DFT results

Calculations on a (331)-oriented half-Heusler ScRhTe surface with DFT (r2SCAN) (remark: may be polar) yield a surface energy of 1.27 J/m2.
With hybrid DFT (HSE06), we obtain for lisiguangite (BiCuPtS$_{3}$) a calculated least direct gap of 1.33 eV and a calculated band gap with spin-orbit coupling of 0.95 eV.